crystal	space group	method	CIELAB a* − b*
Ta8CN7	Fm-3m	DFT-r2SCAN	0.0
Li₂BaTb₃ScTe₆	R3m	DFT-r2SCAN	28
Cu₅Si	P6̄2m	DFT-r2SCAN	-17
Cu4ZnGa4Al3	P-43m	DFT-r2SCAN	25
ordered Mg₀.₅Hg₀.₅CuSn	P4̄m2	DFT-r2SCAN	-6.0
Ti8C3N5	R-3m	DFT-r2SCAN	10
LiMgPtAuSb₂	Pmm2	r²SCAN+rVV10	2.0
rock-salt LaTe	Fm-3m	DFT-r2SCAN	-9.0
CaNd3Sc4Te8	P-3m1	DFT-r2SCAN	12
SnMoO2	C2/m	DFT-r2SCAN	1.0
La2NiCu3Si4	P-4m2	DFT-r2SCAN	2.0
Na3CaSi8	P-4m2	DFT-r2SCAN	10